DFT results

At the DFT (PBE) level, Ni4ZnO5 (space group Immm) (remark: doubtful) shows an electronic DOS in a window of about ±0.2 eV centered on the Fermi energy of 0.309 states/eV per atom and a spin polarisation near the Fermi level of 8.13 %.
At the DFT (PBE) level, PbGeSi6 (space group P3m1) shows an electronic DOS in a window of about ±0.2 eV centered on the Fermi energy of 0.152 states/eV per atom.